At the r²SCAN level, HfZrIr in Pnma shows a density of 12.66 g/cm³, an energy above competing phases of -15 meV/atom, a cohesive energy of 7.20 eV/atom and a states at Fermi level of 0.72 per eV per atom.
At the r²SCAN+U level, MnVO4 in C2/c shows a density of 3.86 g/cm³ and an energy above competing phases of 0 meV/atom.
According to r²SCAN+U, ScGa3O6 in R3 has a density of 5.73 g/cm³ and an energy above competing phases of 48 meV/atom.
At the r²SCAN+rVV10 level, CrTeSe4 in P2/m shows a density of 5.73 g/cm³, an energy above competing phases of 13 meV/atom, a cohesive energy of 3.18 eV/atom and a states at Fermi level of 0.27 per eV per atom.
At the r²SCAN+rVV10 level, BiZnO3 in R3 shows a density of 8.55 g/cm³, an energy above competing phases of 108 meV/atom and a cohesive energy of 3.82 eV/atom.
According to r²SCAN+rVV10, ZnBe2S3 in Fdd2 has a density of 3.13 g/cm³, an energy above competing phases of 17 meV/atom and a cohesive energy of 4.25 eV/atom.
At the r²SCAN level, Hf4BN3 in R-3m shows a density of 13.05 g/cm³, an energy above competing phases of 74 meV/atom, a cohesive energy of 7.34 eV/atom and a states at Fermi level of 0.22 per eV per atom.
According to r²SCAN+rVV10, Na2Hf(OH)6 in R-3 has a density of 3.84 g/cm³, an energy above competing phases of 11 meV/atom and a cohesive energy of 4.47 eV/atom.
According to r²SCAN, Li5Cu7 in C2/m has a density of 5.46 g/cm³, an energy above competing phases of 62 meV/atom, a cohesive energy of 2.90 eV/atom and a states at Fermi level of 0.30 per eV per atom.
At the r²SCAN+rVV10 level, β-HgS in F-43m shows a density of 7.54 g/cm³, a cohesive energy of 2.11 eV/atom and a states at Fermi level of 0.004 per eV per atom. As measured, HgS (F-43m) has a density of 7.7 g/cm³ (zincblende, 300 K) and a cohesive energy of 95 kcal/mol (four-coordinate structure).
According to r²SCAN+rVV10, VMo3Sb4O4F36 in P1 has a density of 3.89 g/cm³, an energy above competing phases of 31 meV/atom and a cohesive energy of 4.13 eV/atom.
According to r²SCAN, ordered CoGe0.0625Si0.9375 in Fm-3m has a density of 7.01 g/cm³, an energy above competing phases of 164 meV/atom, a cohesive energy of 4.96 eV/atom and a states at Fermi level of 0.23 per eV per atom.
At the r²SCAN level, La31Y in Pm-3m shows a density of 6.19 g/cm³, a cohesive energy of 3.92 eV/atom and a states at Fermi level of 1.92 per eV per atom.
At the r²SCAN level, Co14Au in P42/mnm shows a density of 9.84 g/cm³, an energy above competing phases of 154 meV/atom, a cohesive energy of 4.49 eV/atom and a states at Fermi level of 0.86 per eV per atom.
At the r²SCAN level, ScNi3Si2 in C2/m shows a density of 5.91 g/cm³, an energy above competing phases of 6 meV/atom, a cohesive energy of 5.30 eV/atom and a states at Fermi level of 0.50 per eV per atom.
At the r²SCAN level, Sc2InSe in P63/mmc shows a density of 5.23 g/cm³, an energy above competing phases of 62 meV/atom, a cohesive energy of 4.38 eV/atom and a states at Fermi level of 0.61 per eV per atom.